Simulation summary

We ran DFT-r2SCAN on L12 FeNi3 (Pm-3m) and found that its interband ε_2 at 3 eV is 16 and its interband ε_2 at 5 eV is 4.6.